First-principles data

Formula; Symmetry; Method; Number of 2p electrons per carbon atom in filled states; C 2p-band center vs. VBM (occupied states) [eV]; Number of 2p electrons per oxygen atom in filled states; O 2p-band center vs. VBM (occupied states) [eV]; Number of 3p electrons per sulfur atom in filled states; S 3p-band center vs. VBM (occupied states) [eV]
C12H16Fe2N4O2S2; Cc, no. 9; r2SCAN+rVV10; 2.7; -5.91; 4.5; -6.41; 4.2; -3.02